First-principles data

1. gallium(III) nitride, Co-on-Ga substitution, charge -1, spin 3/2, about C3v symmetry, nucleus: Ga with 4 N at 1.91 to 1.96 Å, 3.18 Å from the atom with the most spin, mean of 6 alike: DFT-HSE06 (remark: the isotropic part lacks core polarization) smallest-magnitude principal value of the ⁶⁹Ga hyperfine tensor 1.75 MHz, middle principal value of A(⁶⁹Ga) by magnitude 2.78 MHz, gallium-69 hyperfine parameter along the principal axis of strongest coupling 3.54 MHz
2. MeCHO adsorbed on bare β-Mo2N(001), associative (non-dissociative) adsorption at 0.69 nm⁻²: vdW-DF2 (remark: the surface is metastable, as it has a lower form) shortest C(adsorbate)-Mo(surface) bond length 2.29 angstrom
3. monoclinic zirconium oxide, Hg-on-Zr substitution, M_tot = 1 μ_B at q = -3, M_tot = 0 μ_B at q = -4: DFT-HSE06 (remark: one charge is never the lowest (negative U); it has rearranged away from the named sites; the host also self-traps holes; such energies were too low in their lab check) Eem^vert (h⁺ capture, initial q = -4) 2.43 eV
4. tetragonal Co2CaSi2 (space group I4/mmm, no. 139), (111) single crystal, in-plane transport perpendicular to [1-10], fully diffuse surface scattering (p = 0): r2SCAN + a Boltzmann size-effect model (remark: not checked against measurements; its bulk resistivity comes from a calculation that missed its lab check) 295 K resistivity of a 5 nm-thick film 19.1 micro-ohm cm, 295 K resistivity of a 10 nm-thick film 14.1 micro-ohm cm, 295 K resistivity of a 20 nm-thick film 11.3 micro-ohm cm